First-principles data

Task: estimate the optB86b-vdW result for C6H4BClF3AsO2 [C2/c].
Answer: calculated VBM–CBM gap 2.88 eV

Task: estimate the hybrid DFT (HSE06) result for antiperovskite InLa3O [Pm-3m].
Answer: calculated VBM–CBM gap 0.00 eV
Measurements on it find a band gap of 0 eV (perovskite, a metal, no gap).

Task: estimate the hybrid DFT (HSE06) result for LiS (lithium sulfide) [Fm-3m].
Answer: calculated VBM–CBM gap 0.00 eV

Q: What does hybrid DFT (HSE06) give for rock-salt NpS (+2.4% (001) biaxial strain, out-of-plane dimension fixed)?
A: The calculated VBM–CBM gap is 0.00 eV.

Q: What does hybrid DFT (HSE06) give for Fe2Ga2S5 (iron gallium sulfide) [P-3m1] (remark: not the ground state)?
A: The calculated VBM–CBM gap is 1.72 eV.

Task: estimate the DFT-PBEsol result for intermetallic LaMn2Sn2 [I4/mmm] (remark: not the ground state).
Answer: calculated VBM–CBM gap 0.00 eV

Task: estimate the MGGAC result for FeRh4AgGa2 [P4/mmm].
Answer: calculated VBM–CBM gap 0.00 eV

Q: What does HSEsol give for GaZn2AgS2Se2 [Cm]?
A: The calculated VBM–CBM gap is 1.32 eV.